| Crystal | System | Functional | Remark | Result |
|---|---|---|---|---|
| an O vacancy with 2 N in place of 2 O beside it near the interface of amorphous HfO2 on monolayer MoS2 | 1.1 Å into the amorphous HfO2 from interface 1 | HSE06+D3(BJ) | one site in one model; this method missed its lab check | isotropic 14N hyperfine parameter at the most spin-polarized atom in charge state +1 17.7 MHz |
| N-on-O substitutional defect near the amorphous SiO2/amorphous InGaZnO4 heterointerface | 6.5 Å into the amorphous InGaZnO4 from interface 1, at a site bonded to 1 Ga + 1 In + 1 Zn | HSE06 | one site in one model; this method missed its lab check | isotropic 14N hyperfine parameter at the most spin-polarized atom in charge state +2 35.9 MHz |
| an O vacancy with added N near the interface of amorphous Al2O3 on amorphous InGaZnO4 | 2.0 Å into the amorphous Al2O3 from interface 1 | HSE06 | one site in one model; the defect moves or rebonds away from this site; this method missed its lab check | isotropic 14N hyperfine parameter at the most spin-polarized atom in charge state +4 51.2 MHz |
| an O vacancy with added N near the interface of amorphous ZrO2 on amorphous Al2O3 | 0.1 Å into the amorphous Al2O3 from interface 1 | HSE06 | one site in one model; the defect moves or rebonds away from this site; its depth differs with its charge; this method missed its lab check | isotropic 14N hyperfine parameter at the most spin-polarized atom in charge state +2 32.3 MHz |
| N on O's site near the interface of SiO2 on the polar faces of Al0.25Ga0.75N | 2.5 Å into the amorphous SiO2 from interface 2, the N face, (000-1), of Al0.25Ga0.75N against SiO2, at a site bonded to 2 Si | HSE06 | one site in one model; this method missed its lab check | isotropic 14N hyperfine parameter at the most spin-polarized atom in charge state 0 35.0 MHz |
| O vacancy with added N near the amorphous HfO2/amorphous In3GaZn2O8 interface | 6.4 Å into the amorphous In3GaZn2O8 from interface 1 | HSE06 | one site in one model; the defect moves or rebonds away from this site; its depth differs with its charge; this method missed its lab check | isotropic 14N hyperfine parameter at the most spin-polarized atom in charge state +4 44.5 MHz |
| Ga vacancy near the interface between Al2SiO5 and GaN(0001) | 6.1 Å into the GaN from interface 1, the Ga face, (0001), of GaN against Al2SiO5, at a site bonded to 4 N | HSE06 | one site in one model; the defect moves or rebonds away from this site; this method missed its lab check | isotropic 14N hyperfine parameter at the most spin-polarized atom in charge state +4 62.7 MHz |